[HSE06-D3(BJ)//r2SCAN+rVV10 with a CCSD(T) cluster correction] amorphous SiO2 with 4.1 OH per nm², etch step (*O)2SiF2 + CF2(g) → (*O)SiF2-CF2-*O (CF2 inserting into the Si-O back bond; once the site has reacted with 1 HF), at a site with one Si that starts bonded to F at 1.57, F at 1.58, O at 1.59 and O at 1.61 Å, whose 1.61 Å bond breaks, 1.45 nm² cell (remark: not checked against measurements; one patch of a glass that a learned potential made; one site of one small amorphous model; the surface is metastable, as it has a lower form): adsorption energy of the pre-reaction complex (negative if exothermic) = -0.34 eV, product energy relative to the separated reactants = -0.63 eV
[rev-vdW-DF2//r2SCAN+rVV10] Si(111), with one F on each top Si atom, etch step (*Si)3SiF + MeOH(g) → (*Si)3Si(OCH3) + HF(g) (MeOH replacing F), 1.15 nm² cell (remark: not checked against measurements): adsorption energy of the pre-reaction complex (negative if exothermic) = -0.33 eV, ΣE(isolated products) − ΣE(isolated reactants) = 0.05 eV, energy change on forming the adsorbed products from the separated reactants = -0.15 eV, desorption energy of the gas-phase product = 0.21 eV
[r2SCAN+rVV10] pristine monoclinic HfO₂(001), etch step CH2F2(g) → CH2F (on 1 Hf and 1 O) + F (on 2 Hf) (CH2F2 breaking its C-F bond), 1.06 nm² slab cell (remark: not checked against measurements; the surface is metastable, as it has a lower form): adsorption energy of the unreacted molecule (negative = exothermic) = -0.83 eV, reaction energy relative to the separated reactants = -3.52 eV
[rev-vdW-DF2//r2SCAN+rVV10] hydrogen-covered silicon (001) 2×1 surface, reaction SiH3(g) + H* → SiH4(g) (abstraction by a radical) at a surface Ge atom next to Ge, in-plane supercell area 2.36 nm² (remark: not checked against measurements): precursor-state adsorption energy before reaction (negative = bound) = -0.22 eV, energy change on going from the separated reactants to the separated products = -0.86 eV, pre-desorption reaction energy, from separated reactants to adsorbed products = -1.09 eV, desorption energy of the gaseous product = 0.22 eV
[HSE06-D3(BJ)//r2SCAN+rVV10] bare InP(110), etch step *In + *PH2 + HCl(g) → *In-Cl + PH3(g) (HCl turning PH2 into PH3; once the site has reacted with 2 HCl), 1.47 nm² cell (remark: not checked against measurements; the reference surface relaxed to a lower form): adsorption energy of the unreacted molecule (negative = exothermic) = -0.74 eV, energy change of reaction, separated reactants to products after desorption = -0.12 eV, reaction energy from the separated reactants to the separated products, at the best site found = -0.47 eV, energy of the adsorbed product state with respect to the separated reactants = -0.37 eV
[r2SCAN+rVV10] fluorinated wurtzite ZnO(10-10), with 11.9 F per nm², ligand transfer F* + HCOOH → HCOO* + HF, which hands HCOO to a top Zn atom (originally bonded to 4 F and 1 O), 1.34 nm² cell (remark: not checked against measurements; the surface is metastable, as it has a lower form): adsorption energy of the unreacted molecule (negative = exothermic) = -1.19 eV, energy change of reaction, separated reactants to products after desorption = -0.22 eV, energy of the adsorbed product state with respect to the separated reactants = -0.75 eV, product desorption energy = 0.54 eV
[ωB97M-V//r2SCAN+rVV10] β-phase Si₃N₄(0001) with surface group densities of 6.0 nm⁻² (NH₂) and 6.0 nm⁻² (NH), reaction N-H* + SiH3(NSi2H6) → N-SiH3* + disilazane (first ligand exchange), in-plane supercell area 1.50 nm² (remark: not checked against measurements): precursor-state adsorption energy before reaction (negative = bound) = -0.55 eV, energy change on going from the separated reactants to the separated products = -0.19 eV, pre-desorption reaction energy, from separated reactants to adsorbed products = -0.63 eV, desorption energy of the gaseous product = 0.44 eV
[rev-vdW-DF2//r2SCAN+rVV10] H-terminated Si(001)-(2×1) with one subsurface C atom directly below the reaction site, reaction Si3H8(g) + H* → SiH3* + Si2H6(g) (exchange with a surface group; the molecule's Si atom gives one of its own H atoms to the leaving group, and takes the surface's) at a surface Si atom, in-plane supercell area 2.36 nm² (remark: not checked against measurements): precursor-state adsorption energy before reaction (negative = bound) = -0.44 eV, energy change on going from the separated reactants to the separated products = -0.21 eV, pre-desorption reaction energy, from separated reactants to adsorbed products = -0.41 eV, desorption energy of the gaseous product = 0.20 eV
[r2SCAN+rVV10] Cl-covered Ge(001)-2×1, reaction P(SiH3)3(g) + Cl* → P(SiH3)2* + SiH3Cl(g) (exchange with a surface group; the two bonds swap partners) at a surface Ge atom, 2.56 nm² cell (remark: not checked against measurements): precursor-state adsorption energy before reaction (negative = bound) = -0.36 eV, energy change on going from the separated reactants to the separated products = -0.38 eV, pre-desorption reaction energy, from separated reactants to adsorbed products = -0.46 eV, desorption energy of the gaseous product = 0.09 eV